Computed values

- wurtzite GaN (P6_3mc), Ti interstitial defect, charge +3, spin 1/2, about Cs symmetry, nucleus: N with 1 Ti at 1.83 Å and 3 Ga at 1.98 to 2.05 Å, 1.83 Å from the atom with the most spin: PBEsol on HSE06 geometries ¹⁴N Fermi contact hyperfine constant -3.45 MHz, axial part b of the ¹⁴N hyperfine interaction (A∥ = a_iso + 2b) 0.69 MHz, e²Qq/h (¹⁴N) -1.87 MHz, N↑ − N↓ in the atom's Voronoi cell -0.020 electrons
- the reaction TiI3* → TiI2* + I* on Al-terminated Al3Ti(110): RPBE//rev-vdW-DF2 forward activation barrier from the adsorbed reactant 0.21 eV
- [Ni(C2F3O2)(H2O)5]+ in aqueous media, octahedral, triplet, ligand bound by 1 carboxyl O; ligand, in any protonation state: trifluoroacetate: ωB97M-V/SMD//B3LYP-D4 with no outer waters HOMO energy -10.644 eV, LUMO eigenvalue (state may have diffuse character) 0.441 eV, continuum-model energy of solvation -394.4 kJ mol⁻¹, μ (center-of-mass origin) 22.64 D
- amorphous InGaZnO4 of low density (5.24 g/cm³), O atom (bonded to 3 In and 1 Ga; 3.50 Å from the defect) at an O vacancy (charge +2; the missing O was bonded to 2 Ga and 1 Zn; nearest metals Zn at 2.3 Å, Ga at 2.5 Å, Ga at 2.7 Å, In at 3.3 Å and Ga at 3.8 Å): r2SCAN (remark: not checked against measurements; a learned potential made the glass; includes a lasting rearrangement of the glass; without the cell's charged background, about 0.2 eV higher per unit of positive charge; with the core hole its sign may differ) initial-state oxygen 1s core-electron binding energy minus its mean value in the film without defects 0.17 eV, ΔE_B(O 1s, initial state) with respect to the same site in the defect-free cell -0.18 eV
- gas-phase reaction Ru(chd)(CO)3 → Ru(CO)3 + chd, chd: 1,3-cyclohexadiene: rev-vdW-DF2//PBE0-D3(BJ) (remark: not checked against measurements) 298 K enthalpy of reaction 259.2 kJ mol⁻¹
- aqueous cleavage of the Ge-H bond of GeH(GeH3)2-H (a cluster model of germanium) by HO2⁻ (keeping its O-O bond), microsolvated by 3 extra waters, 1 mol/L etchant, direct reaction without forming an adduct, not the most favorable path found: r²SCAN-D4/SMD//B3LYP-D4 (remark: this method missed its lab check; ωB97M-V's barriers for Ge and SiGe are far above those from measured etch rates) Δ‡G at 25 °C (greatest increase from the reactants or any preceding local minimum) 119.0 kJ mol⁻¹
- amorphous In-Ga-Zn oxide (In:Ga:Zn = 1:1:4), Ga atom (bonded to 5 O at 1.83 to 2.15 Å), defect-free, quenched sample 3: r²SCAN with semicore states (remark: such values missed their lab check; a learned potential made the glass) ⁷¹Ga quadrupolar coupling constant C_Q 27.6 MHz
- In(CH3)3 + CH3OH → In(CH3O)(CH3)2 + CH4 (gas-phase protonolysis): ωB97X-D3(BJ) In-O distance (new bond, first product) 2.00 Å, Mayer's bond order for the new indium-oxygen bond in the first-listed product 0.88, charge on In in the first product from Hirshfeld population analysis 0.66 e, length of the newly formed H–C bond in the second product 1.10 Å, H–C Mayer bond order in the second product (new bond) 1.00
- amorphous SiO2 with 4.1 OH/nm², HfCl4 adsorbed on a full inhibitor layer of bis(dimethylamino)dimethylsilane (bound by SiMe2(NMe2)2 + H* → SiC4H12N* + C2H7N; 2.1 per nm²), surface cell area 1.45 nm²: transition-state theory on optB88-vdW//r²SCAN+rVV10 (remark: not checked against measurements; one patch of a glass that a learned potential made; the slab has a lower form; with estimated vibrations) Arrhenius activation energy of molecular desorption at 250 °C 1.00 eV, 150 °C rate constant for desorption as the intact molecule, as log10(k/s⁻¹) 6.0, 250 °C rate constant for desorption as the intact molecule, as log10(k/s⁻¹) 8.3, 350 °C rate constant for desorption as the intact molecule, as log10(k/s⁻¹) 9.9
- N on O's site in amorphous Ga2O3, at an O site originally bonded to Ga at 1.85 Å, Ga at 1.85 Å, Ga at 1.96 Å: HSE06 (remark: a learned potential made the glass; not checked against measurements, and a related check on crystals missed; a single hole may be bound too weakly; one site in one model) (+/0) level's depth below the conduction band minimum 1.52 eV, (0/−) level's depth below the conduction band minimum 1.22 eV, (+/0) level relative to the valence band maximum 2.15 eV, (0/−) level relative to the valence band maximum 2.45 eV
- TaSi2/F/TaSi2 stack ((0001)-oriented C40 leads, 6.7 F atoms/nm²), bottom-to-top order, close-packed directions parallel: r2SCAN (remark: an idealized interface) mean Bader net charge q of the F atoms in the interfacial layer -0.89 e, nearest-neighbour F–Si spacing (minimum) 1.70 Å, nearest-neighbour F–Ta spacing (minimum) 2.22 Å
- rock-salt MgO, Y substituting for Mg, in the q = +1 charge state: r2SCAN direction-independent on-site spring constant k of yttrium 24.1 eV/Å²
- the gas-phase abstraction Ta((CH3)3CN)(N(CH3)2)3 + H → Ta((CH3)3CN)(CH3NCH2)(N(CH3)2)2 + H2: ωB97M-V//ωB97X-D3(BJ) (remark: this method missed its lab check on activation energies) enthalpy of the doublet transition state relative to the separated reactants at 298 K 15.5 kJ mol⁻¹
- non-crystalline In–Ga–Zn oxide with [In]:[Ga]:[Zn] = 1:3:2, Ga atom (bonded to 5 O; to 4 O without the defect; 3.48 Å from the defect) at interstitial H (charge +1; as a hydroxyl; nearest metals Zn at 2.5 Å, In at 2.5 Å, Ga at 2.5 Å, Zn at 2.6 Å and In at 2.7 Å): r2SCAN (remark: such values missed their lab check; a learned potential made the glass) ⁷¹Ga quadrupolar coupling constant C_Q 6.4 MHz, EFG asymmetry parameter η 0.23
- Fd-3m Ge_(1−x)P_x with x = 1.56% (6.8×10²⁰ substitutional P atoms per cm³), regularly spaced neutral dopants, constrained to the pristine r2SCAN cell, no SO coupling, CBM assigned to the L point: LAK on r²SCAN geometries (remark: not checked against measurements) M_rms·V_cell for dopant scattering of electrons (q = 0.96 Å⁻¹, states 0.02 eV from E_c) 110 eV Å³
- gaseous ZrMeF3⁻, doublet, anion of: trifluoro(methyl)zirconium: ωB97X-D3(BJ) Hirshfeld charge of the zirconium atom 0.45 e, Hirshfeld partial charge on the methyl (Me) ligand -0.36 e, net charge on each F atom from Hirshfeld population analysis -0.36 e, spin population (Hirshfeld) of the zirconium atom 0.88, Hirshfeld-partitioned spin population of the methyl fragment 0.05, Hirshfeld spin population on each F atom 0.02
- first transition state in the aqueous cleavage of the Si-N bond of SiH(OH)2-NHSiH3 (a cluster model of silicon nitride) by acid hydrolysis with H3O⁺, 3 further explicit waters, etchant at 1 mol/L, associative path; at this point: Si-O forms: B3LYP-D4/C-PCM (remark: the vibrations don't confirm a saddle) r(Si–N_leaving) 1.891 Å, magnitude of the imaginary vibrational frequency 12 cm^-1, length of the forming Si–O bond 2.495 Å, forming bond–leaving group bond angle 174 degrees
- zircon-type HfSiO4, Si vacancy, charge 0, spin 1, about C1 symmetry, nucleus: O with 1 Si at 1.63 Å and 2 Hf at 2.15 to 2.23 Å, 3.28 Å from the atom with the most spin: r²SCAN on HSE06 geometries (remark: a lower, rearranged state exists; the state is in doubt; the sign means little, as η is near 1) quadrupolar coupling constant χ of oxygen-17 -2.42 MHz
- the reaction BHCl2* → BCl2* + H* on Ir(111): rev-vdW-DF2 (remark: this method missed its lab check; the saddle is mainly another motion than the bond's breaking) forward activation barrier from the adsorbed reactant 0.20 eV, transition-state energy relative to the gas-phase reactant -1.11 eV
- Ir(CH2CHCH2)(CO)2 + Si2H6 → Ir(CH2CHCH2)(SiH3)2(CO)2 (gas phase, oxidative addition): r²SCAN-D4//ωB97X-D3(BJ) (remark: the same calculation in ωB97M-V missed its lab check on transition metals' reaction enthalpies) H(products) − H(reactants) at 298 K -104.7 kJ mol⁻¹
- Ti2CN (I4_1/amd), Ag diffusion by exchange with a vacancy, ordered alloy, substitutional on the Ti site, paired with a Ti vacancy: r2SCAN q_Bader(Ag) at the transition state 0.00 e, μ(Ag) at the transition state 0.0 μ_B, V_rel (saddle point) 9.5 Å3, closest Ag-N contact in the saddle-point configuration 2.30 Å, closest Ag-C contact in the saddle-point configuration 2.45 Å, closest Ag-Ti contact in the saddle-point configuration 2.68 Å
- (110) surface of molybdenum with a 2×1 superstructure of oxygen in threefold hollows at half-monolayer coverage, C atom (bonded to H and 2 C; C-C 1.39 to 1.46 Å) of intact adsorbed MgCp2, surface coverage 0.89 nm⁻²: PBEsol ΔSCF on r²SCAN+rVV10 geometries (remark: not checked against measurements; partly dissociated, with a bond stretched by over 18%) core-level C 1s binding-energy shift (relative to C bonded to H, 2 C and Mg in gaseous MgCp2, after adding the adsorbate-free surface's work function) -0.91 eV
- gas-phase dissociative ionization e⁻ + ScCl2(OEt) → ScCl2⁺ + OEt + 2 e⁻: B2GP-PLYP-D3(BJ)//ωB97X-D3(BJ) (remark: not checked against measurements; a structure keeps a stray imaginary mode) 0 K thermochemical limit for the reaction 12.32 eV
- the aqueous cleavage of the Al-O bond of Al(OH)2(H2O)-OSi(OH)3 (a cluster model of a silicate of Al) by HF2⁻, 3 further explicit waters, etchant at 1 mol/L, a path on which the metal first binds the new group: LC-ωPBE-D3(BJ)/SMD//B3LYP-D4 (remark: this method missed its lab check; includes the metal's uptake of water; the metal may hold too few waters; forms with a further bridge, which can be much lower, were left out) reactant-complex free energy at 25 °C, referenced to the free reactants -9.7 kJ mol⁻¹, ΔG_TS1 referenced to the separate reactants (Al–F bond making and H transfer, T = 25 °C) 10.4 kJ mol⁻¹, Gibbs free energy of the first intermediate (bond intact, new non-water ligand on the metal) relative to the separated reactants at 25 °C -45.4 kJ mol⁻¹, Gibbs energy at 25 °C of the second transition state, where the aluminum–fluorine bond forms, referenced to infinitely separated reactants -19.2 kJ mol⁻¹, Gibbs free energy of the second intermediate (bond intact, new non-water ligand on the metal) relative to the separated reactants at 25 °C -75.6 kJ mol⁻¹, free energy of the third transition state (3 hydrogen transfers) relative to the isolated reactants at 25 °C -21.0 kJ mol⁻¹
- gaseous Al(iBu)2, name: diisobutylaluminium: ωB97M-V//ωB97X-D3(BJ) contribution of aluminum 3p atomic orbitals to the molecular orbital holding the excess electron in the relaxed anion 39 %, contribution of aluminum 3s atomic orbitals to the molecular orbital holding the excess electron in the relaxed anion 31 %, contribution of carbon 2p atomic orbitals to the molecular orbital holding the excess electron in the relaxed anion 12 %, contribution of hydrogen 1s atomic orbitals to the molecular orbital holding the excess electron in the relaxed anion 6 %, contribution of carbon 2s atomic orbitals to the molecular orbital holding the excess electron in the relaxed anion 4 %, proportion of the added electron's orbital lying outside the occupied shells of the free atoms at the optimized anion geometry 8 %
- non-crystalline In–Ga–Zn oxide with [In]:[Ga]:[Zn] = 1:2:1, 99 O atoms, defect-free quenched configuration #4: HSE06 on r²SCAN geometries (remark: such values missed their lab check; a learned potential made the glass) all-site mean magnitude of C_Q (e²qQ/h) for ¹⁷O 4.50 MHz, site-averaged magnitude of the ¹⁷O NMR quadrupolar coupling C_Q (65 sites with 3 metal atoms in the first coordination shell) 5.37 MHz, site-averaged magnitude of the ¹⁷O NMR quadrupolar coupling C_Q (33 sites with 4 metal atoms in the first coordination shell) 2.73 MHz
- wurtzite GaN with Ca on 8.33% of the cation sites and Ti on 8.33% of the cation sites, (0001) film at -2% biaxial strain, one quasi-random Ga40Ca4Ti4N48 cell, single domain: LDA (remark: the same calculation in r2SCAN+rVV10 missed its lab check) substrate-clamped piezoelectric constant d33,f in the out-of-plane direction 2.55 pm/V
- CH3C(CH)CH3 on Al/Co-terminated CoAl(110): RPBE//rev-vdW-DF2 (remark: the same calculation in rev-vdW-DF2 missed its lab check) formation energy w.r.t. CH4(g) + H2(g) 4.04 eV
- Rh self-diffusion along the coincidence interface of Rh(111) with N-terminated WC-type TaN(0001), 16:13 lattice match, 13.9° rotation, strains of 1.5% and 1.5% in TaN: PBEsol (remark: the same calculation in r2SCAN missed its lab check; an idealized interface; may depend on the cell's width) E_m(Rh_i) along [-101], self-interstitial 1.70 eV, E_m(Rh_i) along [1-21], self-interstitial 1.70 eV
- Ir(CO)3 + I⁻ channel of DEA to gaseous IrI(CO)3: CCSD(T)//ωB97X-D3(BJ) (remark: not checked against measurements) 0 K thermochemical limit for the reaction 0.07 eV
- zinc selenide (ZnSe) (F-43m), substitutional Ag solute on the Zn site at a coherent (111) twin boundary, rotation twin, q = -1: r2SCAN (remark: not checked against measurements) dopant segregation energy at the site closest to the fault plane, taken from the side of the polar fault with the lower dopant energy, negative values meaning segregation is favored -0.009 eV
- gaseous SiH2(PH3), name: dihydrido(phosphine)silicon: ωB97X-D3(BJ) zero-point energy correction 1.163 eV, smallest harmonic wavenumber 188 cm^-1, highest vibrational frequency in the harmonic approximation 2527 cm^-1